DFT results

We ran HSE06-D3(BJ)//r2SCAN+rVV10 on the reaction AsH2C(CH3)3(g) → AsH2* + C(CH3)3* (dissociative adsorption; AsH2 goes to the In atom and C(CH3)3 to the P atom) at two bonded surface atoms (bare In and bare P) on bare InP(110) surface (1.47 nm² simulation cell) (remark: not checked against measurements) and found that its ΔE_ads before reaction (negative if bound) is -1.22 eV and its energy of the product relative to the separated reactants is -1.62 eV.
We ran HSE06-D3(BJ)//r2SCAN+rVV10 with a ωB97M-V cluster correction on the reaction N-H* + SiH3(NEt2) → N-SiH3* + HNEt2 (first ligand exchange) on β-Si3N4(0001) with 6.0 NH2 and 6.0 NH per nm² (1.50 nm² cell) (remark: not checked against measurements) and found that its pre-reaction adsorption energy (negative = energetically favorable) is -0.56 eV, its E(separated products) − E(separated reactants) is -0.47 eV, its ΔE_rxn from separated reactants to products still adsorbed on the surface is -0.77 eV and its energy change on desorption of the product molecule (adsorbed → gas) is 0.30 eV.
When the etch step (*Si)SiI3 + HF(g) → *SiH + SiI3F(g) (HF breaking the last Si-Si back bond) on Si(111), with one H on each top Si atom (1.15 nm² cell) is calculated with HSE06-D3(BJ)//r2SCAN+rVV10 with a ωB97M-V cluster correction (remark: not checked against measurements), the energy of adsorption before reaction (negative = favourable) is -0.18 eV, the E(separated products) − E(separated reactants) is -0.64 eV, the E(adsorbed products) − E(separated reactants) is -1.13 eV and the energy required to desorb the volatile reaction product is 0.49 eV.
When the reaction O-H* + Ge2H6 → O-GeH3* + GeH4 (first ligand exchange; GeH3 = germyl) on α-Al2O3(0001) hydroxylated to 15.3 bridging OH/nm² (computational cell spanning 1.37 nm^2) is calculated with HSE06-D3(BJ)//r2SCAN+rVV10 (remark: not checked against measurements), the pre-reaction adsorption energy (negative = energetically favorable) is -0.52 eV, the E(separated products) − E(separated reactants) is 0.16 eV, the E(separated products) − E(separated reactants) at the best site found is -0.07 eV, the ΔE_rxn from separated reactants to products still adsorbed on the surface is -0.23 eV and the energy change on desorption of the product molecule (adsorbed → gas) is 0.39 eV.
When the reaction O-Ni(dmap)* + H2O → O-Ni(OH)* + Hdmap (co-reactant's ligand exchange; following O-H* + Ni(dmap)2 → O-Ni(dmap)* + Hdmap; the grafted Ni is bonded to one O of the surface; dmap = 1-dimethylamino-2-propoxo) on α-cristobalite SiO2(101) with 4.9 single Si-OH groups per nm² (1.63 nm² simulation cell) is calculated with ωB97M-V//r2SCAN+rVV10 (remark: not checked against measurements; the reference surface isn't in its lowest form; the reference surface relaxed to a lower form), the ΔE_ads before reaction (negative if bound) is -0.76 eV, the energy of reaction between isolated reactants and isolated products is 1.24 eV, the reaction energy to the adsorbed product state, referenced to the separated reactants, before desorption is -0.36 eV and the energy needed to release the adsorbed product into the gas phase is 1.60 eV.
When the etch step *Ga + *PH2 + HBr(g) → *Ga-Br + PH3(g) (HBr turning PH2 into PH3; once the site has reacted with 2 HBr) on pristine GaP(110) surface (in-plane supercell area: 1.25 nm2) is calculated with HSE06-D3(BJ)//r2SCAN+rVV10 (remark: not checked against measurements), the adsorption energy of the reactant in the initial state, negative when bound is -0.60 eV, the E_rxn, isolated reactants to isolated products is 0.71 eV, the E_rxn at the best site found, isolated reactants to isolated products is -0.78 eV and the reaction energy to the adsorbed products, referenced to the separated reactants, excluding desorption is -0.50 eV.
We ran rev-vdW-DF2//r2SCAN+rVV10 on the reaction S-H* + ZnEt2 → S-ZnEt* + C2H6 (first ligand exchange) on SH/H-terminated Ge(100)-(2×1), one of each per dimer, with all SH groups on the same side of the dimer row (1.28 nm² simulation cell) (remark: not checked against measurements) and found that its ΔE_ads before reaction (negative if bound) is -0.53 eV, its energy of reaction between isolated reactants and isolated products is -1.64 eV, its energy of the separated products relative to the separated reactants, at the best site found is -1.75 eV, its reaction energy to the adsorbed product state, referenced to the separated reactants, before desorption is -1.83 eV and its energy needed to release the adsorbed product into the gas phase is 0.20 eV.
When the reaction NH3(g) + Cl* → NH2* + HCl(g) (exchange with a surface group; the molecule's H atom bonds to the surface group's Cl atom, and the rest of the molecule stays on the surface) at a surface Al atom on otherwise clean AlN(10-10) (a neighbouring N bears H, 1.23 nm² cell) is calculated with r2SCAN+rVV10 (remark: not checked against measurements), the pre-reaction adsorption energy (negative = energetically favorable) is -2.20 eV, the E(separated products) − E(separated reactants) is 1.41 eV, the ΔE_rxn from separated reactants to products still adsorbed on the surface is 0.58 eV and the energy change on desorption of the product molecule (adsorbed → gas) is 0.83 eV.
We ran r2SCAN+rVV10 on the reaction InCH3(g) + H* → InH(CH3)* (insertion in a surface bond) at a surface N atom on H/InN(000-1) (θ_H = 0.75 ML, cell area 1.30 nm²) (remark: not checked against measurements) and found that its ΔE_ads before reaction (negative if bound) is -1.49 eV and its energy of the product relative to the separated reactants is -0.92 eV.
When the etch step CH3F(g) → CH3 (on 1 Mo) + F (on 1 Mo) (CH3F breaking its C-F bond) on bare β-Mo2N(001) (1.44 nm² cell) is calculated with RPBE//r2SCAN+rVV10 (remark: not checked against measurements; its electronic state is in doubt; r2SCAN+rVV10's magnetism here may be an artefact; the surface is metastable, as it has a lower form), the adsorption energy of the reactant in the initial state, negative when bound is 0.07 eV and the E(product) − E(separated reactants) is -1.57 eV.
We ran r2SCAN+rVV10 on the reaction OH* + H2O2 → OOH* + H2O (surface group's replacement) on amorphous InGaZnO4 with 6.9 × 10¹⁴ OH groups/cm² (computational cell spanning 1.16 nm^2) (remark: not checked against measurements; one patch of a glass that a learned potential made) and found that its pre-reaction adsorption energy (negative = energetically favorable) is -1.37 eV, its E(separated products) − E(separated reactants) is 0.01 eV, its E(separated products) − E(separated reactants) at the best site found is -0.25 eV, its ΔE_rxn from separated reactants to products still adsorbed on the surface is -1.01 eV and its energy change on desorption of the product molecule (adsorbed → gas) is 1.02 eV.